Computed values

DFT (r2SCAN) run on Mg2V5B12 (space group R-3m) finished: calculated band gap = 0.00 eV
r2SCAN+rVV10 run on AgCuSiSe3 (space group Cc) finished: density = 5.44 g/cm³, energy above competing phases = 39 meV/atom, cohesive energy = 3.68 eV/atom
r2SCAN+rVV10 run on HfBiCs5O3 (space group Cmc21) finished: energy of formation = -1.75 eV/atom
DFT (r2SCAN) run on Ta4N3 (space group R-3m), (10-11) surface finished: work function = 4.47 eV
DFT (r2SCAN) run on TaMg2La2Sr2SbO12 (space group R3), (11-20) surface finished: surface energy = 1.39 J/m2
DFT (r2SCAN) run on Pd2YP2 (space group I4/mmm) finished: density = 7.34 g/cm³, energy above competing phases = 46 meV/atom, cohesive energy = 4.84 eV/atom, states at Fermi level = 0.24 per eV per atom
DFT (r2SCAN) run on PbGe51 (space group R3), (10-14) surface finished: surface energy = 1.14 J/m2
DFT (r2SCAN) run on CdSi20As2 (space group P-3m1) finished: energy of formation = 0.02 eV/atom
DFT (r2SCAN) run on Ru3Nb2Ge2 (space group R3m) finished: energy of formation = -0.46 eV/atom
G0W0 with spin-orbit coupling run on Th3SbN3 (space group P42/mnm) finished: calculated band gap = 1.08 eV
r2SCAN+rVV10, against HSE06's band edges run on Be2TeSe (space group I-42d), arsenic at the selenium position finished: defect's donor level, below the conduction-band bottom = 2.88 eV, defect's acceptor level, above the valence-band top = 0.54 eV, defect's deepest level, from the nearer band edge = 0.54 eV
HSEsol run on Ta4C3N (space group Pm-3m) finished: net moment = 0.00 μB/atom
r2SCAN+rVV10 run on Sn4As2Se (space group R-3m) finished: energy of formation = -0.17 eV/atom
DFT (r2SCAN) run on Mg2TaN3 (space group Fddd) finished: density = 7.24 g/cm³, energy above competing phases = -205 meV/atom, cohesive energy = 5.61 eV/atom
DFT (r2SCAN) run on MoGaSr2O5N (space group Cc) finished: density = 4.32 g/cm³, energy above competing phases = 154 meV/atom, cohesive energy = 5.33 eV/atom
r2SCAN+rVV10, with faces that a learned potential relaxed and DFT didn't run on LiLa2I3 (space group I4/mmm), face: (0 0 1) finished: formation energy of a 5 nm particle, from slabs that a learned potential relaxed and DFT didn't = -1.146 eV per atom
r2SCAN+rVV10 run on CrGa2Se4 (space group P-3m1) (remark: the magnetic order is undecided) finished: net moment = 0.55 μB/atom
hybrid DFT (HSE06) run on InScNa2Se4 (space group P2/m) finished: calculated band gap = 1.48 eV
DFT (r2SCAN) run on FeTcTi2 (space group R-3m), (01-18) surface finished: work function = 4.58 eV
DFT (r2SCAN) run on Ir4Ho3Sr2Ge4Si6 (space group P4/mbm) finished: bulk modulus = 119 GPa
DFT (r2SCAN) run on Nb4Hf2Ge6Sb5Te (space group P4/nmm) finished: calculated band gap = 0.00 eV
r2SCAN+U run on TiCrO3 (space group P-1) finished: energy of formation = -2.75 eV/atom
DFT (r2SCAN) run on Be2SiC2 (space group P-4m2) finished: shear modulus = 222 GPa, Young's modulus = 496 GPa
DFT (r2SCAN) run on GaZn3RbS5 (space group C2), phosphorus at the sulfur position finished: room-temperature width of the acceptor's emission band = 0.38 eV